Simulation summary

electron-impact cracking of ZnCl(OAc) gas to ZnCl⁺ + OAc + 2e⁻ by B2GP-PLYP-D3(BJ)//ωB97X-D3(BJ) (remark: not checked against measurements) → thermochemical threshold energy at 0 K 13.24 eV